DFT results

At the PBEsol level, rhombohedral ordered HgS0.75Se0.25 (space group R3m, No. 160) shows a volume of 26 Å³ per atom. According to PBEsol, triclinic Ga2Al2S2Te3Se (space group P1, No. 1) has a formation energy of -0.5 eV per atom. According to r2SCAN, trigonal KSrRhF6 (space group P312, No. 149) has a volume of 17 Å³ per atom. At the PET-OMat-S+D3(BJ) (machine-learned potential) level, ZnSiN2 (space group I-42d) (at 15 GPa) shows a volume of 10 Å³ per atom. According to r2SCAN, rhombohedral Ag3SeF (space group R3, No. 146) (at the lattice parameters of Ag3SF) has a lowest optical phonon at the zone centre (negative if imaginary) of 50.10 cm⁻¹. According to r2SCAN, orthorhombic ordered InTe0.5S0.5 (space group Pmn2_1, No. 31) (-1% axial strain in the [001] direction) has a lowest optical phonon at the zone centre (negative if imaginary) of 32.77 cm⁻¹, a mean electronic relative permittivity of 9.520 and a long-wavelength refractive index (mean over directions) of 3.086. According to PBEsol, orthorhombic Ca2SnSe2S (space group Imm2, No. 44) (biaxial ε∥ = +1.5%, (001) plane) has a static dielectric constant of 51. According to PET-OMAD-S (machine-learned potential), orthorhombic InB2As2Sb (space group Imm2, No. 44) has a bulk modulus of 89 GPa. At the PET-MAD-S 1.6+D3(BJ) (machine-learned potential) level, 1T-HfS2 (space group P-3m1) shows a volume of 22 Å³ per atom. At the HSE06 level, tetragonal Ta2W2Ru (space group I4/mmm, No. 139) shows a lowest optical phonon at the zone centre (negative if imaginary) of 107.4 cm⁻¹. According to HISS+SOC, monoclinic Be2Zn2S3Se (space group Pm, No. 6) has a calculated smallest direct gap of 4.229 eV. At the HSE06 level, orthorhombic LiGaSeS (space group I2_12_12_1, No. 24) (biaxial ε∥ = +1.5%, (001) plane) shows a calculated smallest direct gap of 3.617 eV, an energy relative to the unstrained cell of 1.328 meV/atom and a mean in-plane stress, positive in tension of 0.644 GPa. At the HSE06 level, rhombohedral InB4P5 (space group R3m, No. 160) shows a volume of 14 Å³ per atom. According to BLYP, trigonal ScSnIO6 (space group P312, No. 149) (biaxial ε∥ = +2.4%, (0001) plane) has a calculated smallest direct gap of 1.206 eV. At the DD-r2SCANH level, monoclinic ordered Mg0.75Zn0.25Cl2 (space group C2, No. 5) shows a calculated band gap of 8.9 eV. At the LDA level, rhombohedral SrGeS2 (space group R-3m, No. 166) shows a mean electron effective mass of 0.27 electron masses.